Computed values

free pair of neutral rhenium and gold atoms, lowest electronic state located, positive if the negative end points away from Au by scalar-relativistic r²SCAN → electric dipole moment μ(r = 0.45 Å) -1.39 D, electric dipole moment μ(r = 0.5 Å) -1.69 D, electric dipole moment μ(r = 0.6 Å) -3.23 D, electric dipole moment μ(r = 0.7 Å) -2.22 D, electric dipole moment μ(r = 0.8 Å) -1.40 D, electric dipole moment μ(r = 0.9 Å) -1.08 D